## TaIr [#51], r2SCAN-relaxed structure, b < c < a
LAK + Boltzmann transport with a constant relaxation time results
remark: the same calculation in r2SCAN missed its lab check on Hall coefficients for a constant mean free path; a component's sign depends on the scattering that is assumed
ordinary weak-field Hall coefficient at 295 K (negative if electron-like) (field along a): 0.703 ×10⁻¹⁰ m³/C
ordinary weak-field Hall coefficient at 295 K (negative if electron-like) (field along b): 1.07 ×10⁻¹⁰ m³/C
ordinary weak-field Hall coefficient at 295 K (negative if electron-like) (field along c): 0.726 ×10⁻¹⁰ m³/C
ordinary weak-field Hall coefficient at 295 K (negative if electron-like) (averaged over directions): 0.833 ×10⁻¹⁰ m³/C